According to rev-vdW-DF2, an ordered monolayer of the carboxylic acid C9H18O2 (R-COOH → RCOO* + ½ H2, R = octyl) on clean Ni(111) (packing density 4.81 molecules/nm², 1 per supercell) (remark: not checked against measurements; uncertain by about 0.2 μB) has a coating-induced spin moment change of the ferromagnetic slab of 0.2 μB per molecule.